Y substituting for Hf near the a-HfO2/a-InGaZn4O7 interface, 0.7 Å into the amorphous HfO2 from interface 1, at a site bonded to 5 O by HSE06 (remark: one site in one model; a metastable level; involves a charge at which the stack's own anions bond to each other; this method missed its lab check) → (+1/0) charge transition level above the a-InGaZn4O7 VBM 1.72 eV, thermodynamic transition level (+1/0), energy below the conduction band minimum of amorphous InGaZn4O7 0.76 eV, (+1/0) charge transition level above the a-HfO2 VBM 1.44 eV, thermodynamic transition level (+1/0), energy below the conduction band minimum of amorphous HfO2 4.11 eV
bare (111)-oriented gold surface, ordered monolayer of the phosphonic acid C6H7O3P (R-PO(OH)2 → RPO3* + H2, R = phenyl), 3.43 molecules per nm², 1 per cell by rev-vdW-DF2 (remark: this kind of calculation missed its lab check; without the herringbone reconstruction) → ML thickness (top atom of uncoated substrate to top atom of film, leaving out H) 7.1 Å